DFT results

BeCuAgGeSe4 (I-4) | r2SCAN | formation energy per atom: -0.38 eV/atom
AlCdSbSe (No. 160) | r2SCAN | formation energy per atom: -0.54 eV/atom
NbTaHf (No. 156) | PBEsol+SOC (remark: doubtful: it includes the strain energy of another functional's geometry) | formation energy per atom: 0.04 eV/atom
Mg3Hg3S5Te (No. 156) | PBEsol | formation energy per atom: -0.77 eV/atom
HfZrB4 (Pmmm) | LDA | formation energy per atom: -1.10 eV/atom
Ti2Pt2SnSi (R3m) | PBEsol | formation energy per atom: -0.90 eV/atom
Cu2TlNaTe2 (No. 164) | PBEsol | formation energy per atom: -0.28 eV/atom
Mg2CdHg2Te5 (R3m) | PBEsol | formation energy per atom: -0.46 eV/atom
TiSc2Te4 (No. 65) | HSE06 | formation energy per atom: -1.25 eV/atom
Au3Rb2KCs3F3 (No. 8) | r2SCAN | formation energy per atom: -1.54 eV/atom
AlGaNi (No. 216) | PBEsol | formation energy per atom: -0.40 eV/atom
La2NaCsO4 (No. 187) | PBEsol | formation energy per atom: -2.67 eV/atom
CaKSb (No. 194) | r2SCAN | formation energy per atom: -0.92 eV/atom
BaPbHf2O6 (Imm2) | PBEsol | formation energy per atom: -3.00 eV/atom
SnSc2S4 (No. 166) | HSE06+D3(BJ) | formation energy per atom: -1.12 eV/atom
Ti3Mo (Imma) | HSE06 | formation energy per atom: 0.04 eV/atom
InCrAg2O4 (No. 12) | LDA (remark: not the ground state; doubtful: it includes the strain energy of another functional's geometry) | formation energy per atom: -1.37 eV/atom
GaAgP2S6 (No. 5) | PET-OMat-S+D3(BJ) (machine-learned potential) | formation energy per atom: -0.41 eV/atom
ZnCuNiMg (No. 216) | TM | formation energy per atom: -0.11 eV/atom
Cs2Na3LiF6 (C2) | r2SCAN+D4 (remark: doubtful: it includes the strain energy of another functional's geometry) | formation energy per atom: -2.94 eV/atom
ZnLiSr (No. 129) | HSE06 (remark: doubtful: it relaxed to a cell whose proportions differ from the given one's by over 8%) | formation energy per atom: -0.09 eV/atom
GaAlBN3 (Imm2) | r2SCAN | formation energy per atom: -0.90 eV/atom
ZrCuSi (P-6m2) | TM (remark: doubtful: it relaxed to a cell whose proportions differ from the given one's by over 8%) | formation energy per atom: -0.71 eV/atom
Sn2SiGe3 (No. 8) | SOGGA | formation energy per atom: 0.05 eV/atom
Zn2BeSe2Te (No. 156) | PET-OMat-S+D3(BJ) (machine-learned potential) | formation energy per atom: -0.56 eV/atom
InNi2Pd (No. 123) | r2SCAN | formation energy per atom: -0.16 eV/atom
CCl4 (No. 121) | rVV10 | formation energy per atom: -0.32 eV/atom
Cu2CaP (No. 119) | PBEsol | formation energy per atom: -0.44 eV/atom
ordered CdS0.2Te0.8 (No. 160) | rVV10 | formation energy per atom: -0.42 eV/atom
RhAsTe (No. 31) | LAK (remark: doubtful: it includes the strain energy of another functional's geometry) | formation energy per atom: -0.46 eV/atom
GaIn3As3Sb (No. 6) | PBEsol | formation energy per atom: -0.15 eV/atom
AgV (No. 51) | optPBE-vdW | formation energy per atom: 0.41 eV/atom